## FeCoPt2 (Cmmm)
DFT-PBEsol results
unit cell dimension a: 5.354 angstrom
lattice parameter b: 29.49 angstrom
c-axis length: 2.677 angstrom
D_calc: 15.87 g/cm^3
average distance from each atom to its closest neighbor: 2.633 angstrom
closest interatomic contact involving platinum: 2.620 angstrom

## LiFeOF2 (C2/c)
PBE+U results
unit cell dimension a: 9.756 angstrom
lattice parameter b: 8.878 angstrom
c-axis length: 5.273 angstrom
angle β between the conventional lattice vectors a and c: 98.60 deg

## ordered Ga₀.₇₅Al₀.₂₅Sb₀.₇₅As₀.₂₅ (Amm2, #38), (001) plane strained biaxially by -1.2%
DFT-PBE results
unit cell dimension a: 4.260 angstrom
lattice parameter b: 8.536 angstrom
c-axis length: 12.32 angstrom
D_calc: 5.014 g/cm^3
average distance from each atom to its closest neighbor: 2.585 angstrom
smallest first-neighbour distance of antimony: 2.630 angstrom

## ordered Zr₀.₅Ti₀.₅WSi₂ (Pmm2, #25)
DFT-r2SCAN results
unit cell dimension a: 3.216 angstrom
lattice parameter b: 7.789 angstrom
c-axis length: 4.982 angstrom
D_calc: 8.238 g/cm^3
average distance from each atom to its closest neighbor: 2.577 angstrom
smallest first-neighbour distance of silicon: 2.545 angstrom

## TiMoN₂ (titanium molybdenum nitride) (P6̄m2, #187), P6̄m2-type order, 12% pairs of dissimilar atoms
DFT-PBE results
unit cell dimension a: 2.882 angstrom
c-axis length: 11.05 angstrom
D_calc: 7.178 g/cm^3
average distance from each atom to its closest neighbor: 2.152 angstrom

## InGaP2 (P3m1), at 6 GPa
DFT-PBE results
unit cell dimension a: 3.933 angstrom
c-axis length: 6.528 angstrom
D_calc: 4.681 g/cm^3
average distance from each atom to its closest neighbor: 2.377 angstrom
mean distance between the phosphorus site and the 4 closest atoms: 2.424 angstrom

## Li₄NbO₄ (lithium niobium oxide) (I4/m, #87)
DFT-PBEsol results
unit cell dimension a: 7.634 angstrom
c-axis length: 3.257 angstrom
D_calc: 3.231 g/cm^3
average distance from each atom to its closest neighbor: 1.924 angstrom
smallest first-neighbour distance of oxygen: 1.922 angstrom
longest center-to-vertex distance in the O coordination polyhedron: 2.044 angstrom

## HfZrTi2O8 (Pm), +1.5% uniaxial strain along [010]
DFT-PBEsol results
unit cell dimension a: 6.187 angstrom
lattice parameter b: 3.908 angstrom
c-axis length: 9.211 angstrom
D_calc: 3.679 g/cm^3
average distance from each atom to its closest neighbor: 1.898 angstrom
smallest first-neighbour distance of titanium: 1.796 angstrom